Computed values

At the r²SCAN level, the calcium magnesium molybdenum oxide Ca2MgMoO6 in P21/c shows a mean onsite force constant of the calcium atoms of 121 N/m, a mean onsite force constant of the magnesium atoms of 173 N/m, a mean onsite force constant of the molybdenum atoms of 582 N/m and a mean onsite force constant of the oxygen atoms of 205 N/m.